Calculated properties

- Sr2ZnGa2 in C2/m, (010) surface, 9.4 Å film: r²SCAN work function 3.1 eV
- Sc2Ti2Sn2O in I4/mmm, (100) surface, 6.2 Å film: HSE06 work function 3.8 eV
- copper aluminium ditelluride (CuAlTe2), neutral missing aluminum atom in a sheet, supercell size: 36 atoms: LDA work function 4.9 eV
- Hf2IrSi2 in P4/mbm, (100) surface, 12.4 Å film: GGA-PBEsol work function 4.0 eV
- NbPd2, (010) film, about 10 Å thick, with Ni for the outermost Pd: HSE06 work function 4.1 eV
- Pd3Pt4 in Immm, (100) surface, t_film = 6.9 Å: LDA work function 5.1 eV
- ZnNiHf2N in P4/nmm, (100) surface, t_film = 8.5 Å: r2SCAN+SOC work function 3.8 eV
- ordered Hf0.25Zr0.75S2, arsenic incorporated on the sulfur sublattice (next to 3 Zr) in a sheet, 1/24 substitution: N12 work function 6.0 eV
- Mo3RuCo2Si3 in P3m1, (11-20) surface, 3.9 Å film: r2SCAN+rVV10 work function 4.5 eV
- Al6Ni5Pt in Cmmm, (010) surface, t_film = 12.3 Å: HSE06 work function 4.9 eV
- Sr2CaAg6 in P6/mmm, (10-10) surface, 7.1 Å film: SCAN+rVV10 (remark: doubtful) work function 3.5 eV
- Au3Cu2 in C2/m, (001) surface, 8.9 Å film: GGA-PBEsol (remark: doubtful: the k-mesh, or the interpolation on it, may be too coarse) work function 5.0 eV
- AuSrP in I4_1md, (100) surface, t_film = 6.4 Å: HISS+SOC (remark: doubtful: this k-mesh is coarse for a metal) work function 3.5 eV
- Hf5Te4 in I4/m, (101) surface, 10.5 Å film: r2SCAN+D3(BJ) work function 3.6 eV
- Ge2SbS3 in P2_1/m, 2D sheet, thickness of 2 layers: rVV10 (remark: doubtful) work function 5.3 eV
- SnPd2Y, thin (110)-oriented layer, thickness ~7 Å, Au replacing the outermost Pd atoms: LDA work function 4.1 eV